Calculated properties

When the point defect V(Tl)^× in TlBiS2 in No. 166 (supercell size: 28 atoms, reference: pure elements) is calculated with PET-OMat-S (machine-learned potential), the defect formation energy is 0.99 eV.